First-principles data

- (001) silicon with HfO₂ over an interlayer of SiO₂, O vacancy (charge +2; 0.1 Å into the amorphous SiO2 from the SiO2/HfO2 interface nearest the channel's upper face; nearest its centre are O at 1.7 Å, O at 2.3 Å and Hf at 2.3 Å) in a stack: PBEsol on HSE06 geometries (remark: atoms' shifts narrowly missed their lab check; one small model of the interface; includes a wider rearrangement of the stack) initial-state O 1s binding-energy shift caused by the defect (one atom 3.7 Å from the defect's centre) 0.75 eV, initial-state Si 2p binding-energy shift caused by the defect (one atom 3.9 Å from the defect's centre) 0.63 eV, initial-state O 1s binding-energy shift caused by the defect (one atom 4.0 Å from the defect's centre, the lower in value of 2 sorts there) 0.11 eV, initial-state O 1s binding-energy shift caused by the defect (one atom 4.0 Å from the defect's centre, the higher in value of 2 sorts there) 0.77 eV
- amorphous Al2O3 on amorphous SiO2, O vacancy with added 2 H (charge +4; 2.4 Å into the amorphous Al2O3 from the interface; nearest its centre are H at 0.7 Å, O at 1.1 Å and Al at 2.0 Å) in a stack: PBEsol on HSE06 geometries (remark: atoms' shifts narrowly missed their lab check; one small model of the interface; includes a wider rearrangement of the stack; an unsure alignment; atoms move off their sites; the passivant doesn't stay bonded at the defect) initial-state O 1s binding-energy shift caused by the defect (one atom 1.1 Å from the defect's centre) 3.12 eV, initial-state Al 2p binding-energy shift caused by the defect (one atom 2.0 Å from the defect's centre) 2.21 eV, initial-state O 1s binding-energy shift caused by the defect (one atom 2.2 Å from the defect's centre) 1.15 eV, initial-state O 1s binding-energy shift caused by the defect (one atom 2.8 Å from the defect's centre) 0.69 eV, initial-state O 1s binding-energy shift caused by the defect (one atom 2.9 Å from the defect's centre, the lower in value of 2 sorts there) 1.33 eV, initial-state O 1s binding-energy shift caused by the defect (one atom 2.9 Å from the defect's centre, the higher in value of 2 sorts there) 1.81 eV